DFT results

crystal, symmetry, method, energy of formation [eV per atom]
Sc₃LuS₃O₄, "Amm2, #38", PBEsol, -2.8